{"formula": "barium zirconium sulfide (BaZrS₃)", "sg": "P3m1", "case": "(112̄0) surface, 4.5 Å film", "xc": "PBEsol", "mean nearest-neighbour (NN) spacing [Å]": 2.492, "distance between the top and bottom atomic planes of the slab [Å]": 4.744, "shortest interatomic distance [Å]": 2.305}
{"formula": "intermetallic AgCuAl₂", "sg": "Cm", "case": "(010) surface, 7.4 Å film", "xc": "PBE", "mean nearest-neighbour (NN) spacing [Å]": 2.574, "distance between the top and bottom atomic planes of the slab [Å]": 6.198, "shortest interatomic distance [Å]": 2.474}
{"formula": "PtSeTe", "sg": "P3m1", "case": "(112̄0) surface, 7.8 Å film", "xc": "PBE", "mean nearest-neighbour (NN) spacing [Å]": 2.539, "distance between the top and bottom atomic planes of the slab [Å]": 6.224, "shortest interatomic distance [Å]": 2.448}
{"formula": "MoSSe", "sg": "P3̄m1", "case": "2D form, 2 layers", "xc": "r2SCAN+D3(BJ)", "mean nearest-neighbour (NN) spacing [Å]": 2.446, "vertical height h between the lowest and highest atoms [Å]": 9.579, "mean interlayer spacing ⟨d⟩ [Å]": 6.365}